{"compound": "Cu-for-Si substitution near the SiO₂/Si(001) interface", "system": "3.6 Å into the Si from interface 1", "method": "HSE06", "remark": "one site in one model; shallow levels aren't counted", "q(EF = E_VBM), Si [e]": 0.00, "most stable charge state for a Fermi level at the Si conduction-band edge [e]": -1}